Computed values

## adsorbate-free Mo(110), surface Mo atom (bonded to H and 10 Mo, and to B of the adsorbate; 0.1 Å above the adsorbate-free surface's top heavy atom; one of 2 alike) beside the adsorbed product of the step B2H6 → H* + B2H5* (B2H6 dissociates at its B-H bond), surface coverage 0.89 nm⁻²
RPBE ΔSCF on r2SCAN+rVV10 geometries results
remark: its lab check passed, but had no case like this; the product may have lower forms
Mo 3d5/2 binding energy (referenced to the Fermi level, calibrated to one measured line): 227.73 eV
Mo 3d5/2 binding energy shift relative to the substrate peak: -0.16 eV